Simulation summary

Within DFT-PBE, a (001)-oriented slab of tantalum metal (approximately 10 Å thick, with Au on the outermost Ta sites) is found to have a mean distance to the closest neighbouring atom of 2.843 Å, a separation of the outermost nuclei along the surface normal of 8.076 Å and a substituent–host nearest-neighbor distance in the film of 2.835 Å.
Within DFT-PBE, the (100) surface plane of CeRuPO (space group P4/nmm) (film 8.0 angstroms in thickness) is found to have a mean distance to the closest neighbouring atom of 2.275 Å, a slab thickness between the outermost nuclei of 6.035 Å and a minimum distance between any two atoms of 2.220 Å.
Within DFT-PBEsol, a (0001)-oriented slab of silicon nitride (approximately 7 Å thick, with P on the outermost N sites) is found to have a mean distance to the closest neighbouring atom of 1.713 Å, a separation of the outermost nuclei along the surface normal of 8.091 Å and a substituent–host nearest-neighbor distance in the film of 2.253 Å.
The (110) surface of B2 HfCo (space group Pm-3m) (13.2 Å film) was studied in DFT-PBEsol (remark: not the ground state), where its mean distance to the closest neighbouring atom equals 2.624 Å, its slab thickness between the outermost nuclei equals 11.11 Å and its minimum distance between any two atoms equals 2.503 Å.
A (001)-oriented slab of MgCuAl2 intermetallic (approximately 14 Å thick, with Ti on the outermost Al sites) was studied in DFT-PBEsol, where its mean distance to the closest neighbouring atom equals 2.545 Å, its separation of the outermost nuclei along the surface normal equals 13.48 Å and its substituent–host nearest-neighbor distance in the film equals 2.494 Å.
The (010) surface plane of CdSb-type zinc monoantimonide (film 7.7 angstroms in thickness) was studied in DFT-PBEsol, where its mean distance to the closest neighbouring atom equals 2.571 Å, its slab thickness between the outermost nuclei equals 5.711 Å and its minimum distance between any two atoms equals 2.537 Å.
The (100) surface plane of Fe2AlB2 MAB phase (film 5.8 angstroms in thickness) was studied in DFT-PBEsol, where its mean distance to the closest neighbouring atom equals 1.968 Å, its slab thickness between the outermost nuclei equals 4.354 Å and its minimum distance between any two atoms equals 1.744 Å.
The (10-10) surface plane of SiNb2N3 (space group P-3m1) (film 9.9 angstroms in thickness) was studied in DFT-PBE, where its mean distance to the closest neighbouring atom equals 1.933 Å, its slab thickness between the outermost nuclei equals 8.710 Å and its minimum distance between any two atoms equals 1.763 Å.